compound  symmetry  theory  heat of formation [eV/atom]  observed
Al<sub>2</sub>GeMnO<sub>6</sub>  R3  r2SCAN+U  -2.63  -
HfLu<sub>4</sub>O<sub>8</sub>  Cmc2<sub>1</sub>  r2SCAN  -3.81  -
Cu<sub>2</sub>F<sub>3</sub>KS<sub>2</sub>Si  P-4  HSE06  -1.81  -
BiNaSe<sub>2</sub>  R-3m  r2SCAN+rVV10  -0.86  -
AgAlRb<sub>2</sub>Sb<sub>2</sub>  Ibam  r2SCAN+rVV10  -0.41  -
PPb  I4mm  r2SCAN  0.13  -
yttrium antimonide  P-6m2  r2SCAN  -1.14  YSb (NaCl type, Fm-3m): formation enthalpy = -53 kcal/mol
Ti3Ta3N7  R3  PBEsol  -1.54  -
Cr<sub>2</sub>Ga<sub>7</sub>Rh<sub>4</sub>  R-3m  r2SCAN  -0.51  -
In<sub>2</sub>La<sub>3</sub>NaSe<sub>8</sub>  Cmc2<sub>1</sub>  r2SCAN  -1.65  -
TmTe  Fm-3m  r2SCAN+rVV10  -1.41  -
ordered In<sub>1.5</sub>Al<sub>0.5</sub>O<sub>3</sub>  R-3  r2SCAN  -2.20  -
AgAl<sub>2</sub>InLi<sub>2</sub>Pd<sub>2</sub>Ti<sub>3</sub>  Imm2  B3LYP  -0.48  -
InLiP<sub>4</sub>Sn<sub>2</sub>  I-4  r2SCAN  -0.28  -
BrGaTe  Pnma  HSE06+D3  -0.65  -
CrNiO<sub>3</sub>  P-1  r2SCAN+U  -1.71  -